GGA-PBEsol predicts that a neutral Cu interstitial in AgTlS [Pnma] (24-atom cell, from the pure elements) has a defect formation energy of 0.90 eV.
MACE-MPA-0 (machine-learned potential) predicts that Y2Ni6B [Fm-3m] has a lowest optical phonon at the zone centre (negative if imaginary) of 54.34 cm⁻¹.
GGA-PBEsol gives Be8S7O [Imm2] a volume of 13.7 Å³/atom.
r²SCAN gives YW4Cu3O12 [Im-3] a volume of 10.9 Å³/atom.
PBEsol+DMFT gives SrCuCo2F8 [Cmmm] a calculated band gap of 5.96 eV.
r²SCAN gives iridium on the platinum site in Ti2Pt2InBi [Fdd2] (sublattice concentration 1/8) (remark: doubtful: the moment doesn't fit the electron count, so bands are partly filled on this k-mesh) a net spin moment of the cell of 0.585 μB and a largest spin moment on one atom of 0.081 μB.
GGA-PBEsol predicts that zinc on the tantalum site in wolframite-type gallium tantalate (sublattice concentration 1/4) has a net spin moment of the cell of 3 μB and a largest spin moment on one atom of 0.560 μB.
AM05 gives neutral antisite phosphorus on the indium sublattice (next to 2 N) in In4NPAs2 [Pmm2] (32-atom cell, μ_i = μ_i(pure element)) (remark: doubtful: it includes the strain energy of another functional's geometry) a defect formation energy of 1.01 eV.